Simulation summary

r2SCAN+rVV10 run on Cs3Na2NpS6 in No. 12 finished: electron DOS effective mass = 33 m₀, NC (300 K) = 4.8e+21 cm⁻³, gap to the next-higher conduction band = 0.35 eV, valence-band hole effective mass = 1.9 m₀, m*_DOS,h = 2.8 m₀, valence band effective density of states Nv at 300 K = 1.2e+20 cm⁻³
r2SCAN+rVV10 run on K2SeBr6 in P4/mnc finished: electron DOS effective mass = 1.3 m₀, NC (300 K) = 3.8e+19 cm⁻³, gap to the next-higher conduction band = 0.00 eV, valence-band hole effective mass = 1.5 m₀, m*_DOS,h = 3.6 m₀, valence band effective density of states Nv at 300 K = 1.7e+20 cm⁻³
r2SCAN run on CuV2O6 in No. 15 finished: electron DOS effective mass = 7.1 m₀, NC (300 K) = 4.7e+20 cm⁻³, gap to the next-higher conduction band in the same spin channel = 0.96 eV, valence-band hole effective mass = 26 m₀, m*_DOS,h = 17 m₀, valence band effective density of states Nv at 300 K = 1.7e+21 cm⁻³
r2SCAN+rVV10 run on CsLiIn2Cl8 in No. 148 finished: electron DOS effective mass = 0.61 m₀, NC (300 K) = 1.2e+19 cm⁻³, gap to the next-higher conduction band = 0.52 eV, valence-band hole effective mass = 6.6 m₀, m*_DOS,h = 13 m₀, valence band effective density of states Nv at 300 K = 1.2e+21 cm⁻³
r2SCAN run on MgAlIO6 in No. 163 finished: electron DOS effective mass = 0.59 m₀, NC (300 K) = 1.1e+19 cm⁻³, gap to the next-higher conduction band = 0.52 eV, valence-band hole effective mass = 7.4 m₀, m*_DOS,h = 23 m₀, valence band effective density of states Nv at 300 K = 2.7e+21 cm⁻³
r2SCAN run on CsAu(SO4)2 in No. 14 finished: electron DOS effective mass = 14 m₀, NC (300 K) = 1.4e+21 cm⁻³, gap to the next-higher conduction band = 0.00 eV, valence-band hole effective mass = 9.8 m₀, m*_DOS,h = 7.6 m₀, valence band effective density of states Nv at 300 K = 5.2e+20 cm⁻³
r2SCAN run on Sr3MgTa2O9 in No. 164 finished: electron DOS effective mass = 0.75 m₀, NC (300 K) = 1.6e+19 cm⁻³, gap to the next-higher conduction band = 0.12 eV, valence-band hole effective mass = 1.9 m₀, m*_DOS,h = 5.1 m₀, valence band effective density of states Nv at 300 K = 2.9e+20 cm⁻³
r2SCAN+rVV10 run on Cs2Se5 in No. 12 finished: electron DOS effective mass = 0.59 m₀, NC (300 K) = 1.1e+19 cm⁻³, gap to the next-higher conduction band = 0.70 eV, valence-band hole effective mass = 0.69 m₀, m*_DOS,h = 1.3 m₀, valence band effective density of states Nv at 300 K = 3.7e+19 cm⁻³
r2SCAN+rVV10 run on K2BaCeSe4 in No. 10 finished: electron DOS effective mass = 21 m₀, NC (300 K) = 2.5e+21 cm⁻³, gap to the next-higher conduction band = 0.00 eV, valence-band hole effective mass = 1.2 m₀, m*_DOS,h = 1.3 m₀, valence band effective density of states Nv at 300 K = 3.5e+19 cm⁻³
r2SCAN+rVV10 run on AgGeTe3 in No. 9 finished: electron DOS effective mass = 1.1 m₀, NC (300 K) = 3.1e+19 cm⁻³, gap to the next-higher conduction band = 0.01 eV, valence-band hole effective mass = 1.6 m₀, m*_DOS,h = 3.1 m₀, valence band effective density of states Nv at 300 K = 1.3e+20 cm⁻³
r2SCAN+rVV10 run on Cs3BaCa2Cl9 in No. 164 finished: electron DOS effective mass = 0.44 m₀, NC (300 K) = 7.3e+18 cm⁻³, gap to the next-higher conduction band = 0.26 eV, valence-band hole effective mass = 3.1 m₀, m*_DOS,h = 8.8 m₀, valence band effective density of states Nv at 300 K = 6.6e+20 cm⁻³
r2SCAN+U run on LiFe(SeO4)2 in No. 12 finished: electron DOS effective mass = 12 m₀, NC (300 K) = 1e+21 cm⁻³, gap to the next-higher conduction band in the same spin channel = 0.13 eV, valence-band hole effective mass = 3.3 m₀, m*_DOS,h = 4.9 m₀, valence band effective density of states Nv at 300 K = 2.7e+20 cm⁻³
r2SCAN+U+rVV10 run on Li2MnSnCl8 in No. 10 finished: electron DOS effective mass = 0.94 m₀, NC (300 K) = 2.3e+19 cm⁻³, gap to the next-higher conduction band in the same spin channel = 0.57 eV, valence-band hole effective mass = 16 m₀, m*_DOS,h = 14 m₀, valence band effective density of states Nv at 300 K = 1.3e+21 cm⁻³
r2SCAN+rVV10 run on KAg2BiCl6 in No. 146 finished: electron DOS effective mass = 3.1 m₀, NC (300 K) = 1.4e+20 cm⁻³, gap to the next-higher conduction band = 0.39 eV, valence-band hole effective mass = 1.7 m₀, m*_DOS,h = 7.1 m₀, valence band effective density of states Nv at 300 K = 4.8e+20 cm⁻³
r2SCAN+rVV10 run on Y2Se3 in P21/m finished: electron DOS effective mass = 1.7 m₀, NC (300 K) = 5.4e+19 cm⁻³, gap to the next-higher conduction band = 0.47 eV, valence-band hole effective mass = 1.1 m₀, m*_DOS,h = 2.5 m₀, valence band effective density of states Nv at 300 K = 1e+20 cm⁻³
r2SCAN+U run on RbK2GdCr2O8 in No. 5 finished: electron DOS effective mass = 7.5 m₀, NC (300 K) = 5.1e+20 cm⁻³, gap to the next-higher conduction band in the same spin channel = 0.01 eV, separation between the spin-up and spin-down conduction band minima = 0.79 eV, valence-band hole effective mass = 5.8 m₀, m*_DOS,h = 7.7 m₀
r2SCAN+U run on K2VF6 in No. 12 finished: electron DOS effective mass = 17 m₀, NC (300 K) = 1.8e+21 cm⁻³, gap to the next-higher conduction band in the same spin channel = 0.00 eV, separation between the spin-up and spin-down conduction band minima = 0.71 eV, valence-band hole effective mass = 12 m₀, m*_DOS,h = 5.7 m₀
r2SCAN+rVV10 run on MgCdTeSe in No. 9 finished: electron DOS effective mass = 0.17 m₀, NC (300 K) = 1.7e+18 cm⁻³, gap to the next-higher conduction band = 1.12 eV, valence-band hole effective mass = 0.73 m₀, m*_DOS,h = 1.0 m₀, valence band effective density of states Nv at 300 K = 2.5e+19 cm⁻³
r2SCAN+rVV10 run on C13H11N3O3S in C2 finished: electron DOS effective mass = 4.5 m₀, NC (300 K) = 2.4e+20 cm⁻³, gap to the next-higher conduction band = 0.01 eV, valence-band hole effective mass = 17 m₀, m*_DOS,h = 9.0 m₀, valence band effective density of states Nv at 300 K = 6.8e+20 cm⁻³
r2SCAN run on K2CdSiO4 in No. 29 finished: electron DOS effective mass = 0.48 m₀, NC (300 K) = 8.3e+18 cm⁻³, gap to the next-higher conduction band = 0.53 eV, valence-band hole effective mass = 16 m₀, m*_DOS,h = 12 m₀, valence band effective density of states Nv at 300 K = 1.1e+21 cm⁻³
r2SCAN+rVV10 run on C22H14O in No. 2 finished: electron DOS effective mass = 6.1 m₀, NC (300 K) = 3.8e+20 cm⁻³, gap to the next-higher conduction band = 0.01 eV, valence-band hole effective mass = 9.3 m₀, m*_DOS,h = 9.4 m₀, valence band effective density of states Nv at 300 K = 7.3e+20 cm⁻³
r2SCAN+rVV10 run on Cs3Sm2TmSe6 in No. 12 finished: electron DOS effective mass = 1.2 m₀, NC (300 K) = 3.2e+19 cm⁻³, gap to the next-higher conduction band = 0.49 eV, valence-band hole effective mass = 0.79 m₀, m*_DOS,h = 1.5 m₀, valence band effective density of states Nv at 300 K = 4.5e+19 cm⁻³
r2SCAN run on Ba2PtHfO6 in Fm-3m finished: electron DOS effective mass = 4.5 m₀, NC (300 K) = 2.4e+20 cm⁻³, gap to the next-higher conduction band = 0.00 eV, valence-band hole effective mass = 2.6 m₀, m*_DOS,h = 11 m₀, valence band effective density of states Nv at 300 K = 9.4e+20 cm⁻³
r2SCAN+rVV10 run on RbCeHgTe3 in Cmcm finished: electron DOS effective mass = 0.30 m₀, NC (300 K) = 4.1e+18 cm⁻³, gap to the next-higher conduction band in the same spin channel = 0.20 eV, m*_DOS,h = 29 m₀, valence band effective density of states Nv at 300 K = 4e+21 cm⁻³, VB1–VB2 splitting in the spin channel of the VBM = 0.00 eV